DFT results

a free-standing (100) film of 8 cation layers cut from tetragonal (P42/nmc) ZrO2, indexed on a 3.6 × 3.6 × 5.2 Å cell, with 1 × (O replaced by 2 Cl) on each face per 37 Å² cell by one-shot HSE06 on r2SCAN+rVV10 orbitals and geometries (remark: not checked against measurements; rough, as the bare film leaves this phase) -> reaction energy relative to the bare film per O replaced by 2 Cl, consuming HCl and releasing H2O (negative if favorable) -1.708 eV
free-standing HfO2 slab (parent phase: tetragonal P42/nmc, orientation: (001), cation layers: 6), indexing cell 3.6 Å × 3.6 Å × 5.2 Å, H2O uptake of 1 per 25 Å² per side by HSE06 on r2SCAN+rVV10 geometries (remark: the same calculation in r2SCAN+rVV10 missed its lab check; the film left that phase as it relaxed, and what it became depends on the search) -> reaction energy per H2O taken up by the bare film (negative if exothermic) -1.945 eV